Computed values

With r2SCAN meta-GGA, we obtain for Ti₂NiPtCu₂Al₂ (P4̄m2, No. 115) an absorption of a small sphere in water (400 to 700 nm) of 13 μm²/μm³ and an absorption of a small sphere in water (700 to 1350 nm) of 4.9 μm²/μm³. Calculations on Ba₂Ag₃InAl₄ (P4̄m2, No. 115) with r2SCAN meta-GGA yield an absorption of a small sphere in water (400 to 700 nm) of 22 μm²/μm³ and an absorption of a small sphere in water (700 to 1350 nm) of 5.8 μm²/μm³. With r2SCAN meta-GGA, we obtain for Ba₂PdGa₅ (Cmcm, No. 63) an absorption of a small sphere in water (400 to 700 nm) of 15 μm²/μm³ and an absorption of a small sphere in water (700 to 1350 nm) of 5.2 μm²/μm³. Calculations on Tc₃Pt (P6₃/mmc, No. 194) with r2SCAN meta-GGA yield an absorption of a small sphere in water (400 to 700 nm) of 5.1 μm²/μm³ and an absorption of a small sphere in water (700 to 1350 nm) of 2.7 μm²/μm³. Calculations on W₅MoCr₄ (P4/mmm, No. 123) with r2SCAN meta-GGA yield an absorption of a small sphere in water (400 to 700 nm) of 8.9 μm²/μm³ and an absorption of a small sphere in water (700 to 1350 nm) of 3.5 μm²/μm³. With r2SCAN meta-GGA, we obtain for V₅GaSi₂ (I4/mcm, No. 140) an absorption of a small sphere in water (400 to 700 nm) of 13 μm²/μm³ and an absorption of a small sphere in water (700 to 1350 nm) of 4.8 μm²/μm³. Calculations on HfGeTe (P4/nmm) with r2SCAN meta-GGA yield an absorption of a small sphere in water (400 to 700 nm) of 8.8 μm²/μm³ and an absorption of a small sphere in water (700 to 1350 nm) of 9.3 μm²/μm³. Calculations on Y₆GeSe₅ (C2/m, No. 12) with r2SCAN meta-GGA yield an absorption of a small sphere in water (400 to 700 nm) of 18 μm²/μm³ and an absorption of a small sphere in water (700 to 1350 nm) of 27 μm²/μm³. With r2SCAN meta-GGA, we obtain for Mg₂TiRh₃ (Cmmm, No. 65) an absorption of a small sphere in water (400 to 700 nm) of 13 μm²/μm³ and an absorption of a small sphere in water (700 to 1350 nm) of 5.8 μm²/μm³. With r2SCAN meta-GGA, we obtain for Sc2CoRh (Fm-3m) an absorption of a small sphere in water (400 to 700 nm) of 16 μm²/μm³ and an absorption of a small sphere in water (700 to 1350 nm) of 5.8 μm²/μm³. With r2SCAN meta-GGA, we obtain for Sc6NiSn2 (P-62m) an absorption of a small sphere in water (400 to 700 nm) of 17 μm²/μm³ and an absorption of a small sphere in water (700 to 1350 nm) of 6.7 μm²/μm³. Calculations on TbCuPb (P6₃mc, No. 186) with r2SCAN meta-GGA yield an absorption of a small sphere in water (400 to 700 nm) of 13 μm²/μm³ and an absorption of a small sphere in water (700 to 1350 nm) of 2.7 μm²/μm³. Calculations on Sc₄Ga₂O (I4/mmm, No. 139) with r2SCAN meta-GGA yield an absorption of a small sphere in water (400 to 700 nm) of 19 μm²/μm³ and an absorption of a small sphere in water (700 to 1350 nm) of 5.0 μm²/μm³. With r2SCAN+rVV10, we obtain for Sr2Au2SbAs (P-6m2) an absorption of a small sphere in water (400 to 700 nm) of 12 μm²/μm³ and an absorption of a small sphere in water (700 to 1350 nm) of 2.5 μm²/μm³. With r2SCAN meta-GGA, we obtain for Ti5CuSb3 (P63/mcm) an absorption of a small sphere in water (400 to 700 nm) of 17 μm²/μm³ and an absorption of a small sphere in water (700 to 1350 nm) of 5.5 μm²/μm³. With r2SCAN meta-GGA, we obtain for Ca5ZnGa4 (P4/mmm) an absorption of a small sphere in water (400 to 700 nm) of 27 μm²/μm³ and an absorption of a small sphere in water (700 to 1350 nm) of 5.2 μm²/μm³. Calculations on PrPdGa (Pnma, No. 62) with r2SCAN meta-GGA yield an absorption of a small sphere in water (400 to 700 nm) of 22 μm²/μm³ and an absorption of a small sphere in water (700 to 1350 nm) of 5.1 μm²/μm³. With r2SCAN meta-GGA, we obtain for AgGa₄ (Cmcm, No. 63) an absorption of a small sphere in water (400 to 700 nm) of 7.2 μm²/μm³ and an absorption of a small sphere in water (700 to 1350 nm) of 2.9 μm²/μm³. With r2SCAN meta-GGA, we obtain for La₃Al₂Si₄ (C2/m, No. 12) an absorption of a small sphere in water (400 to 700 nm) of 20 μm²/μm³ and an absorption of a small sphere in water (700 to 1350 nm) of 4.9 μm²/μm³. Calculations on Rh₃PdGa₂ (Pmc2₁, No. 26) with r2SCAN meta-GGA yield an absorption of a small sphere in water (400 to 700 nm) of 15 μm²/μm³ and an absorption of a small sphere in water (700 to 1350 nm) of 3.4 μm²/μm³. Calculations on Ca₂Rh₃Al (R3̄m, No. 166) with r2SCAN meta-GGA yield an absorption of a small sphere in water (400 to 700 nm) of 20 μm²/μm³ and an absorption of a small sphere in water (700 to 1350 nm) of 5.1 μm²/μm³. With r2SCAN meta-GGA, we obtain for Mo₃AuN (Pm3̄m, No. 221) an absorption of a small sphere in water (400 to 700 nm) of 12 μm²/μm³ and an absorption of a small sphere in water (700 to 1350 nm) of 3.7 μm²/μm³. With r2SCAN meta-GGA, we obtain for Ca₃Au₂Si₄ (C2/m, No. 12) an absorption of a small sphere in water (400 to 700 nm) of 14 μm²/μm³ and an absorption of a small sphere in water (700 to 1350 nm) of 8.4 μm²/μm³. Calculations on Fe2CoSi (Pmmm) with r2SCAN meta-GGA yield an absorption of a small sphere in water (400 to 700 nm) of 14 μm²/μm³ and an absorption of a small sphere in water (700 to 1350 nm) of 5.2 μm²/μm³.